## Ag₃Al (P6₃/mmc, no. 194)
r²SCAN, from the Fermi surface results
mean intraband plasma frequency: 7.94 eV

## Mg₃Ir (P6₃/mmc, no. 194)
Meep, on r²SCAN results
image contrast of the mask's dense lines: 96.2 %
mask ΔBF between two pitches: 9.3 nm

## ZnBeGe₂N₄ (Pc, no. 7)
r²SCAN+rVV10 results
total magnetic moment per atom: 0.00 μB/atom

## BaSb₂O(BO₃)₂ (P6₃/m, no. 176)
r²SCAN+rVV10 results
formation enthalpy: -2.25 eV per atom